Simulation summary

At the r2SCAN+rVV10 level, the reaction NH3(g) + Cl* → NH2* + HCl(g) (exchange with a surface group; the molecule's H atom bonds to the surface group's Cl atom, and the rest of the molecule stays on the surface) at a surface Ga atom on otherwise clean GaN(11-20) (a neighbouring N bears H, 1.14 nm² cell) shows a zero-point energy correction to the adsorption energy before reaction of 0.14 eV and a ZPE correction to the reaction energy from separated reactants to separated products of -0.08 eV.